{"formula": "tetragonal AgCu₂La₃", "sg": "P4/mmm, #123", "xc": "r2SCAN", "volume-specific absorption cross-section σ_abs/V of a small sphere in H₂O (400–700 nm) [μm²/μm³]": 24, "volume-specific absorption cross-section σ_abs/V of a small sphere in H₂O (700–1350 nm) [μm²/μm³]": 7.5}